DFT results

At the r²SCAN level, PdNiLa₂Si₄ (Amm2) (remark: metallic, and in good metals electrons carry most of the heat) shows a bulk modulus divided by modulus of rigidity of 1.78, a P-wave velocity V_P of 5.68 km/s, a transverse sound velocity of 3.21 km/s, an average sound speed v_avg of 3.57 km/s, a θ_Debye of 400 K and a theoretical minimum κ_L of 0.95 W/(m·K).